{"compound": "orthorhombic NiCu3", "space_group": "Cmmm", "system": "pressurized to 3 GPa", "method": "EAM (force field)", "V/N [Å3/atom]": 11.6}
{"compound": "hexagonal TaHfC2", "space_group": "P-6m2", "method": "PET-OMAD-S (machine-learned potential)", "ΔEf [eV atom⁻¹]": -0.73}
{"compound": "hexagonal GeC", "space_group": "P63/mmc", "system": "pressurized to 1.5 GPa", "method": "MACE-MPA-0+D3(BJ) (machine-learned potential)", "min. optical phonon freq. at Γ (imag. as negative) [1/cm]": -84.75}
{"compound": "InGaS2", "system": "ultrathin sheet", "method": "LDA (VWN)", "calculated VBM–CBM gap [eV]": 1.91}
{"compound": "rock-salt TaC", "space_group": "Fm-3m", "system": "-2.4% biaxial strain in the (001) plane, other dimensions held", "method": "PBE", "min. optical phonon freq. at Γ (imag. as negative) [1/cm]": 528.9}
{"compound": "AlInO3", "space_group": "P63/mmc", "system": "on the lattice of ScInO3", "method": "HSE06", "calculated Eg (direct) [eV]": 3.045}
{"compound": "rhombohedral CdTiP2", "space_group": "R3m", "method": "LAK", "remark": "doubtful: it includes the strain energy of another functional's geometry", "ΔEf [eV atom⁻¹]": -0.37}
{"compound": "trigonal Pd4Cu5Sn3", "space_group": "P3m1", "method": "PET-OMat-S (machine-learned potential)", "ΔEf [eV atom⁻¹]": -0.25}